When ScAs (Fm-3m) (on the lattice of ScS) is calculated with PBE, the calculated band gap is 0.00 eV.
We ran r2SCAN on LiF (Fm-3m) (+2% uniaxial strain along [001]) and found that its calculated band gap is 10.53 eV. Experimentally, unstrained LiF (Fm-3m) has a band gap of 13.6 eV (direct).
We ran AM05 on LiAg7 (Fm-3m) and found that its calculated band gap is 0.00 eV.
We ran PBE on D022 titanium trialuminide (I4/mmm) (under 1.5 GPa) and found that its calculated band gap is 0.00 eV. In the lab, TiAl3 (phase not stated) at ambient pressure shows a band gap of 0 eV (metallic, no gap).
We ran HSE06@PBE on trigonal ordered Mg0.5Zn0.5Te (P3m1) and found that its calculated band gap is 2.14 eV.
When rhombohedral NaInSe2 (R-3m) ((0001) in-plane biaxial strain of +2.4%) is calculated with HSE06@PBE, the calculated band gap is 1.79 eV.
When layered LiRhO2 (R-3m) is calculated with HSE06@PBE, the calculated band gap is 3.26 eV.
We ran PW91 on tetragonal AlBAs2 (P-4m2) (ε = +1% along [100], all other strain components zero) and found that its calculated band gap is 0.56 eV.